Simulation summary

Q: What does DD-PBE0 on HSE06 geometries give for Al on Si's site next to Zn on Si's site in diamond cubic Si in Fd-3m (charge 0, spin 1/2, about Cs symmetry, nucleus: Si with 4 Si at 2.36 to 2.37 Å, 3.82 Å from the atom with the most spin, mean of 2 alike) (remark: the cell is far too small for this state; the isotropic part lacks core polarization)?
A: The Fermi-contact hyperfine coupling a for silicon-29 is -3.92 MHz and the ²⁹Si anisotropic hyperfine parameter b (with A∥ = a + 2b) is -2.52 MHz.

Q: What does PBEsol on HSE06 geometries give for the magnesium-vacancy pair (Mg_Si–V_Si) in 4H-silicon carbide in No. 186 (4H polytype, charge +1, spin 3/2, on the quasi-cubic site of Si and the quasi-cubic site of Si, about C1 symmetry, nucleus: Si with 4 C at 1.83 to 1.90 Å, 1.83 Å from the atom with the most spin) (remark: a state with opposed spins is lower; the ground state is unsure; the isotropic part lacks core polarization)?
A: The Fermi-contact hyperfine coupling a for silicon-29 is 8.31 MHz and the ²⁹Si anisotropic hyperfine parameter b (with A∥ = a + 2b) is 0.13 MHz.

Task: estimate the r2SCAN on HSE06 geometries result for the carbon-vacancy pair (C_Si–V_N) in beta-silicon nitride (charge -2, spin 1/2, on the N site with 3 Si at a mean 1.74 Å, about C1 symmetry, nucleus: Si with 4 N at 1.73 to 1.76 Å, 2.9 Å from the atom with the most spin) (remark: the isotropic part lacks core polarization).
Answer: Fermi-contact hyperfine coupling a for silicon-29 -24.6 MHz and ²⁹Si anisotropic hyperfine parameter b (with A∥ = a + 2b) -2.39 MHz